compound & system & method & remark & result \\
\hline
amorphous phase of CaMgSi₂O₆ & reaction Mg-O + NH3 → Mg-NH2 + H-O of one molecule with one Mg-O bond, at one 1.99 Å bond picked as typical, with the attacked Mg bonded to 5 O, and the leaving O to 1 Si, 1 Mg and 1 Ca at angles of 101° and 114° to the bond, in the product & r²SCAN+rVV10 & a learned potential made the glass; other bonds change too; the product is barely a minimum & distance of the departing oxygen atom from the attacked magnesium atom 2.89 angstrom; d(Mg–N) between the attacked atom and the N from the molecule 2.06 angstrom; separation between the incoming molecule's N and the transferred H 1.79 angstrom; distance between the leaving O and the transferred H 1.01 angstrom \\
amorphous phase of MgSiO₃ & reaction Mg-O + H2 → Mg-H + H-O of one molecule with one Mg-O bond, at one 2.02 Å bond picked for a low product, with the attacked Mg bonded to 5 O, and the leaving O to 1 Si and 2 Mg at angles of 91° and 137° to the bond, with the molecule beside it, before it reacts & r²SCAN+rVV10 & a learned potential made the glass; other bonds change too & distance of the departing oxygen atom from the attacked magnesium atom 2.02 angstrom; distance between the attacked Mg and the attacking H of the molecule 2.34 angstrom; r(attacking H···transferred H) 0.75 angstrom; distance between the leaving O and the transferred H 3.11 angstrom \\